| compound | system | theory | remark | quadrupole coupling C_Q of ¹⁷O [MHz] |
|---|---|---|---|---|
| amorphous phase of InGaZnO₄ (3 K/ps quench) | O atom (bonded to 3 Ga at 1.86 to 1.88 Å), sample 3, generated by quenching, no defect introduced | HSE06 on r²SCAN geometries | such values missed their lab check; a learned potential made the glass | 6.57 |